Computed values

Calculations on the reaction GeCl2(g) + Cl* → GeCl3* (insertion in a surface bond) at a surface Si atom on Cl-terminated Si(001)-(2×1) (simulation cell of area 2.36 nm²) with transition-state theory on RPBE//r²SCAN+rVV10 (remark: not checked against measurements) yield a log10 of the gas-surface reaction rate per available site (s⁻¹) at a reactant partial pressure of 1 Torr and 400 °C of -11.4, a log10 of the gas-surface reaction rate per available site (s⁻¹) at a reactant partial pressure of 1 Torr and 600 °C of -8.5, a log10 of the gas-surface reaction rate per available site (s⁻¹) at a reactant partial pressure of 1 Torr and 800 °C of -6.6 and a log10 of the gas-surface reaction rate per available site (s⁻¹) at a reactant partial pressure of 1 Torr and 1000 °C of -5.3. With transition-state theory on HSE06-D3(BJ)//r²SCAN+rVV10, we obtain for the etch step (*O)Si(OH)3 + H2O(g) → *OH + Si(OH)4(g) (H2O breaking the last Si-O back bond, with a neighbouring group of the surface as the proton's relay; once the site has reacted with 2 H2O) on (101) surface of α-cristobalite SiO2 with a single-silanol density of 4.9 nm⁻² (in-plane cell area of 1.63 nm²) (remark: r2SCAN+rVV10 missed its lab check on barriers) a log10 of the forward rate per vacant site (s⁻¹) from the gas at a reactant partial pressure of 1 Torr and 25 °C of -16.1, a log10 of the forward rate per vacant site (s⁻¹) from the gas at a reactant partial pressure of 1 Torr and 250 °C of -8.9, a log10 of the forward rate per vacant site (s⁻¹) from the gas at a reactant partial pressure of 1 Torr and 600 °C of -5.0, a log₁₀[k(25 °C)/s⁻¹] for reaction from the adsorbed complex of -15.9, a log₁₀[k(250 °C)/s⁻¹] for reaction from the adsorbed complex of -4.0 and a log₁₀[k(600 °C)/s⁻¹] for reaction from the adsorbed complex of 2.3.